Calculated properties

r²SCAN run on Ba2AgRhO6 [I4/m] finished: mean Bader charge (Ag) = 1.06 e, mean Bader charge (Ba) = 1.61 e, mean Bader charge (Rh) = 1.90 e, mean Bader charge (O) = -1.03 e
r²SCAN run on Cu-Ag-Zn compound Cu2Ag3Zn7 [P2/m, #10] finished: mean Bader charge (Cu) = -0.10 e, mean Bader charge (Ag) = -0.24 e, mean Bader charge (Zn) = 0.13 e
r²SCAN run on ZrRh7 [Fm-3m] finished: mean Bader charge (Zr) = 1.74 e, mean Bader charge (Rh) = -0.25 e
r2SCAN+rVV10 run on BaBSe3 [C2/m, #12] finished: mean Bader charge (Ba) = 1.49 e, mean Bader charge (B) = 0.90 e, mean Bader charge (Se) = -0.79 e
r²SCAN run on CuS2 (copper disulfide) [Pnnm, #58] finished: mean Bader charge (Cu) = 0.68 e, mean Bader charge (S) = -0.34 e
r²SCAN run on titanium manganese silicide (TiMnSi) [Pnma, #62] finished: mean Bader charge (Ti) = 1.33 e, mean Bader charge (Mn) = 0.04 e, mean Bader charge (Si) = -1.36 e
r²SCAN run on titanium chromium silicide (Ti2Cr3Si4) [P21/c, #14] finished: mean Bader charge (Ti) = 1.33 e, mean Bader charge (Cr) = 0.41 e, mean Bader charge (Si) = -0.97 e
r²SCAN run on Ta-Nb compound Ta2Nb3 [C2/m, #12] finished: mean Bader charge (Ta) = -0.11 e, mean Bader charge (Nb) = 0.07 e